Calculated properties

PBE predicts that the ordered In₀.₈Ga₀.₂Sb(010) surface (space group Cm) (d_slab = 7.0 Å) has an avg. NN distance rNN of 2.800 Å, a height difference between the highest and lowest nuclei in the film of 5.269 Å and a minimum nearest-neighbour distance of 2.674 Å. PBEsol gives the CsCl-type CsI(110) surface (space group Pm-3m) (d_slab = 12.7 Å) an avg. NN distance rNN of 3.864 Å, a height difference between the highest and lowest nuclei in the film of 9.561 Å and a minimum nearest-neighbour distance of 3.844 Å. PBE predicts that the (11-20) surface of TaSiC2 (space group P3m1) (9.7 Å film) has an avg. NN distance rNN of 1.919 Å, a height difference between the highest and lowest nuclei in the film of 8.272 Å and a minimum nearest-neighbour distance of 1.813 Å. PBE predicts that the B20 NiSi(001) surface (space group P2₁3) (d_slab = 9.0 Å) has an avg. NN distance rNN of 2.334 Å, a height difference between the highest and lowest nuclei in the film of 7.725 Å and a minimum nearest-neighbour distance of 2.282 Å. PBE predicts that the AgAl(11-20) surface (space group R-3m) (d_slab = 7.4 Å) has an avg. NN distance rNN of 2.755 Å, a height difference between the highest and lowest nuclei in the film of 5.918 Å and a minimum nearest-neighbour distance of 2.701 Å. PBEsol gives the BaCClNS(010) surface (space group P2₁/m) (d_slab = 6.9 Å) an avg. NN distance rNN of 1.962 Å, a height difference between the highest and lowest nuclei in the film of 5.175 Å and a minimum nearest-neighbour distance of 1.181 Å. r2SCAN gives the Cs₂I₆Pd(100) surface (space group I4/mmm) (d_slab = 9.2 Å) an avg. NN distance rNN of 2.971 Å, a height difference between the highest and lowest nuclei in the film of 8.162 Å and a minimum nearest-neighbour distance of 2.652 Å. PBEsol gives the (100) surface of SnSiO4 (space group Pmn21) (4.4 Å film) an avg. NN distance rNN of 1.738 Å, a height difference between the highest and lowest nuclei in the film of 4.622 Å and a minimum nearest-neighbour distance of 1.550 Å. PBE predicts that the anticotunnite Na₂S(010) surface (d_slab = 10.8 Å) has an avg. NN distance rNN of 2.720 Å, a height difference between the highest and lowest nuclei in the film of 9.436 Å and a minimum nearest-neighbour distance of 2.655 Å. PBEsol predicts that the ordered LiCl₀.₅Br₀.₅(11-20) surface (space group P3m1) (d_slab = 8.0 Å) (remark: doubtful) has an avg. NN distance rNN of 2.335 Å and a minimum nearest-neighbour distance of 2.258 Å. PBEsol predicts that the yellow-phase I₃PbRb(010) surface (d_slab = 4.7 Å) has an avg. NN distance rNN of 3.106 Å, a height difference between the highest and lowest nuclei in the film of 5.017 Å and a minimum nearest-neighbour distance of 2.944 Å. PBE+D3(BJ) gives a 2D sheet of ordered WSe₁.₅Te₀.₅ (space group P2₁/m) (2L) an avg. NN distance rNN of 2.565 Å, a thickness d from the bottommost to the topmost atom of 10.14 Å and an average interlayer spacing of 6.429 Å. PBEsol predicts that the AgAs₂NiSr(100) surface (space group I-4m2) (d_slab = 4.3 Å) has an avg. NN distance rNN of 2.523 Å, a height difference between the highest and lowest nuclei in the film of 3.262 Å and a minimum nearest-neighbour distance of 2.336 Å. PBEsol predicts that the CrMn₂Se₃(100) surface (space group Immm) (d_slab = 3.7 Å) has an avg. NN distance rNN of 2.470 Å, a height difference between the highest and lowest nuclei in the film of 4.075 Å and a minimum nearest-neighbour distance of 2.462 Å. PBE gives a (100) surface slab of Al₃Ta (thickness of about 8 Å, with substitution of the outermost Al by Ni) an avg. NN distance rNN of 2.513 Å, a thickness d from the bottommost to the topmost atom of 5.569 Å and a substituent–host nearest-neighbor distance in the film of 2.477 Å. PBE predicts that the Ge₂NiPd(100) surface (space group Pmn2₁) (d_slab = 5.4 Å) has an avg. NN distance rNN of 2.384 Å, a height difference between the highest and lowest nuclei in the film of 3.602 Å and a minimum nearest-neighbour distance of 2.328 Å.